compound  space group  functional  result
AgCuAl$_{2}$S$_{4}$  I$\bar{4}$2m  r2SCAN+rVV10  cell volume per atom 19.5 A^3/atom
Cu$_{2}$PS$_{4}$  I$\bar{4}$  DFT-r2SCAN  net magnetization 0.12 Bohr magnetons per atom